DFT results

compound; symmetry; system; method; remark; result
Si4GeSn3; Cm; uniaxial strain ε = -1% along [100]; MS2; doubtful: the gap is so narrow that the bands may be crossed or inverted; calculated direct band gap 0.136 eV
InIrLi2; F-43m; -; DFT-LDA; -; "density of electronic states g(E) within roughly 0.2 eV on either side of the Fermi level 0.305 states/eV per atom; mean Fermi speed 8.145 10⁵ m/s"
ZnMg3Ge4O12; C2; -; rMS-RPBEl; -; mh* (harmonic average over directions) 2.001 m0
Al3GaSbAs3; R3m; -; WC; -; calculated direct band gap 0.533 eV
NiRu3; P-6m2; -; DFT (PBEsol); -; bulk modulus 307 GPa
InZr3N; Pmmm; -; SCAN; -; ΔEf -1.04 eV atom⁻¹
GaZnHf2; Fm-3m; -; PET-MAD-S 1.6 (machine-learned potential); -; ΔEf -0.29 eV atom⁻¹
Ga3AlNSb3; Pm; -; HISS; -; calculated Eg 0.00 eV